DFT results

Q: What does DFT (r2SCAN) give for Hg2AsP2Cl [C2/c]?
A: The nearest-neighbour P–P distance is 2.19 Å, the first-neighbor distance r(As–P) is 2.33 Å, the first-neighbor distance r(Hg–P) is 2.45 Å and the first-neighbor distance r(Hg–Cl) is 3.06 Å.

Task: estimate the DFT (r2SCAN) result for PdSc6As2Se3 [C2/m].
Answer: C_abs/V of a small sphere in water (400–700 nm) 15 μm²/μm³ and C_abs/V of a small sphere in water (700–1350 nm) 13 μm²/μm³